missing O atom with S added, near the boundary of amorphous HfO₂ on amorphous SiO₂, 1.2 Å into the amorphous HfO2 from interface 1
functional: r2SCAN
remark: one site in one model; a metastable level in HSE06; the defect moves or rebonds away from this site; includes a wider rearrangement of the stack; an unsure charge correction; the same calculation in HSE06 missed its lab check
transition level above valence band of amorphous HfO2 (+5/+4): 0.51 eV
transition level above valence band of amorphous HfO2 (+2/+1): 1.48 eV
transition level above valence band of amorphous HfO2 (+1/0): 0.85 eV